optB86b-vdW+U+SOC predicts that Gd1 O4 V1 (space group P4/nbm, #125) (-3% uniaxial strain along [110]) has a largest atomic spin magnetic moment of 6.800 μB and a maximum absolute m$_{orb}$ over all atomic sites of 0.007 μB.

evGW0@r2SCAN gives F6 K1 Os1 (space group R$\bar{3}$, #148) a computed VBM–CBM gap of 6.48 eV.